Calculated properties

[HSE06 on r2SCAN geometries] InGaZnO4 in a low-density amorphous state at 4.75 g/cm³, O atom (bonded to 1 In and 2 Ga; 2.78 Å from the defect) at interstitial H (charge -1; as H on metal; nearest metals Ga at 1.5 Å and In at 3.3 Å) (remark: such values missed their lab check; a learned potential made the glass; usually not the lowest form at this charge): ¹⁷O quadrupolar coupling constant C_Q = 5.51 MHz